Computed values

With r²SCAN, we obtain for YBiNi₂O₆ in #146 a Curie temperature of 170 K, a mean-field estimate of the ordering temperature of 237 K, a Curie–Weiss θ of -241 K and a magnon bandwidth W of 67 meV.